DFT results

r2SCAN+SOC predicts that neutral C in an interstitial position in La$_{8}$Ge$_{5}$As in I$\bar{4}$ (supercell size: 28 atoms) has an electronic density of states near the Fermi level (within about 0.4 eV) of 0.549 states/eV per atom.

GGA-PBEsol predicts that a substitutional Pb impurity at the Bi site (5-fold site) in Bi$_{3}$Ag$_{4}$Ba$_{2}$Sb in C222 (site fraction 1/9) has a substitution energy E$_{sub}$ of 0.51 eV.